With HSE, we obtain for Pb on Ga's site in β-Ga2O3 (C2/m) (charge 0, spin 1/2, on the Ga site with 6 O at a mean 2.00 Å, about Cs symmetry, nucleus: Ga with 6 O at 1.92 to 2.10 Å, 5.49 Å from the atom with the most spin, mean of 2 alike) (remark: this charge is never the stable one; the isotropic part lacks core polarization) a gallium-69 contact hyperfine constant of 14.1 MHz and an anisotropic part (A∥ − a_iso)/2 of the ⁶⁹Ga hyperfine interaction of 0.18 MHz.
Calculations on the V_As-C_As associate in zinc-blende gallium monoarsenide (F-43m) (charge +1, spin 1/2, about Cs symmetry, nucleus: Ga with 3 As at 2.44 to 2.45 Å, with the most spin) with HSE (remark: this charge is never the stable one; the isotropic part lacks core polarization) yield a gallium-69 contact hyperfine constant of 656 MHz and an anisotropic part (A∥ − a_iso)/2 of the ⁶⁹Ga hyperfine interaction of 65.4 MHz.
Calculations on the Mg_Ga-In_Ga associate in alpha-gallium mononitride (charge 0, spin 1/2, about C1 symmetry, nucleus: Ga with 4 N at 1.91 to 1.96 Å, 1.91 Å from the atom with the most spin, the 2nd highest in isotropic coupling's size of 3 such) with HSE (remark: may not be the lowest state of this charge; the cell is far too small for this state; sensitive to the k-mesh; the isotropic part lacks core polarization) yield a gallium-69 contact hyperfine constant of -38.3 MHz and an anisotropic part (A∥ − a_iso)/2 of the ⁶⁹Ga hyperfine interaction of 1.00 MHz.